Calculated properties

| Crystal | Symmetry | System | Functional | Remark | Result |
|---|---|---|---|---|---|
| 3C-SiC | F-43m | Sn$_{\mathrm{C}}$ defect, charge state +3, 3 unpaired electrons, free-carrier scattering neglected, defect concentration 1 × 10²⁰ cm⁻³ | r2SCAN + T-matrix and Boltzmann transport | this method missed its lab check on dopants that give free carriers; the defect's scattering is probably a little low; leaves out scattering by the defect's spin or reorientation; may not be converged in the phonon mesh | κ$_L$ reduction at 300 K 65 %; increase in thermal resistivity at 300 K 3.7 m K/kW |
| the reaction CH3CH2I* → CH3CHI* + H* on Ru(0001) precovered with 1.9 chd per nm² | - | 1.59 nm² cell, chd: 1,3-cyclohexadiene | harmonic transition-state theory on RPBE//rev-vdW-DF2 | any barrier to entering the layer is left out; only an estimate, as no saddle converged; further bonds break past the saddle | base-10 logarithm of the reaction probability per incident gas molecule at 300 °C, if not blocked by the layer -16.1 |
| rhombohedral perovskite LaAlO$_3$ | - | diffusion of interstitial He, path: the lowest for long-range travel, charge 0 | PBEsol | rough, as the host's stress is far from linear; depends on the cell's size; not checked against measurements | activation volume for migration (positive when the barrier increases with pressure) 1.8 Å^3; rate of change of the diffusion barrier with equibiaxial tensile strain in the (001) plane -160 meV/%; min. dE_m/dε over orientations (uniaxial stress ∥ [100], tensile ε > 0) -173 meV/%; highest change in migration barrier per unit tensile strain over all orientations, uniaxial stress along [100] 55 meV/% |
| O-doped Si$_3$Ge (P-4m2, 2.08% of Si sites substituted, 7.5×10²⁰ cm⁻³) | - | ordered alloy host, neutral dopants in a periodic supercell, site with 2 Si and 2 Ge neighbors, lattice fixed at undoped r2SCAN values, C$_{2v}$ site, without spin-orbit coupling | LAK on r2SCAN geometries | not checked against measurements; one dopant per cell can't show mixed charge states | number of itinerant carriers in the host bands per dopant 0.00 |
| Ga DB backed by three N atoms near the interface of SiO$_2$ with the polar faces of Al$_{0.25}$Ga$_{0.75}$N | - | 0.6 Å into the Al0.25Ga0.75N from interface 1, the metal face, (0001), of Al0.25Ga0.75N against SiO2, total charge 0, reaction: among the atoms of Ga-H + HF, a step that breaks Ga-H and O-H and forms Al-F, Ga-O, Ga-O and H-H | r2SCAN | one path at one site in one model; may include a change elsewhere in the stack; not checked against measurements | total-energy change from initial to final state 0.49 eV |
| surface step Al(CH$_3$CH(CH$_2$)CH$_3$)2* + CuCl* → Al(CH$_3$CH(CH$_2$)CH$_3$)2Cl* + Cu* at θ-CuAl$_2$ (101), Al/Cu termination | - | - | harmonic transition-state theory on optB88-vdW//rev-vdW-DF2 | the same calculation in rev-vdW-DF2 missed its lab check on barriers; the saddle is only one stage's, and another may be higher; DFT didn't follow the whole path | log10 of the forward rate constant in site⁻¹ s⁻¹ at 200 °C and unit coverages 11.6; log10 of the forward rate constant in site⁻¹ s⁻¹ at 300 °C and unit coverages 11.6; log10 of the forward rate constant in site⁻¹ s⁻¹ at 400 °C and unit coverages 11.6; log10 of the reverse rate constant in s⁻¹ at 300 °C, per site at unit coverages 10.2 |
| Al2 Au1 | Fm-3m | isolated [100] nanowire with a diameter of 0.48 nm, made, 6-atom Al$_4$Au$_2$ repeat unit | r2SCAN | not checked against measurements | energy ΔE above the bulk crystalline phase (T = 0 K) 1.379 eV atom⁻¹; surface excess energy based on nominal area at 0 K 1.47 J m-2 |
| an extra Sn atom in amorphous Ta4N | - | relaxed from the largest voids, mean over sites | PBEsol on r2SCAN geometries | not checked against measurements; a learned potential made the glass | solution energy referenced to bulk Sn 0.07 eV |
| borosilicate glass with an atomic ratio B:Si = 4:15 (modeled as Si$_{30}$B$_8$O$_{72}$) | - | one NH3 molecule, at one cell's bottleneck, in a ring of 7 Si and 7 O atoms, centred 1.85 Å from the nearest atom of the undisturbed glass, closest contact H to O 2.01 Å | r2SCAN+rVV10 | not checked against measurements; the glass is a bond-switching model; a lower path may be missing | permeation barrier (highest point on the lowest-barrier path through the glass, relative to the free gas) 0.54 eV; migration barrier from the lowest-energy site to the highest saddle point on the most favorable path through the glass 1.59 eV; zero-point energy correction to the permeation barrier 0.13 eV |
| Rh substituting for one Ir atom in the outermost plane of stepped Ir(211) | - | - | BEEF-vdW on rescaled rev-vdW-DF2 geometries | the same calculation in rev-vdW-DF2 missed its lab check on pure metals | E$_{sub}$ (Rh replacing Ir, solid Rh and Ir as references) -0.37 eV; E$_{segr}$ from a like site at 4.6 Å depth to this site (negative if exothermic) -0.31 eV |
| precursor complex in the gas-phase ligand metathesis of MoO$_2$I$_2$ with Al(C$_2$H$_5$)$_3$ giving MoO$_2$(C$_2$H$_5$)I and Al(C$_2$H$_5$)$_2$I | - | singlet state | PBE0-D3(BJ)//ωB97X-D3(BJ) | not checked against measurements | relative enthalpy at 298 K (vs. separated reactants) -61.2 kJ/mol |
| the reaction CO2* → CO* + O* on Al-terminated Ni2Al3(10-11) | - | - | rev-vdW-DF2 | - | transition-state C–O bond length for the bond being broken 1.49 angstrom; magnitude of the imaginary frequency at the transition state in the rigid-slab approximation 103 1/cm; net QTAIM charge on the adsorbate in the transition state -1.99 e; change in forward activation energy on including zero-point energy -0.04 eV |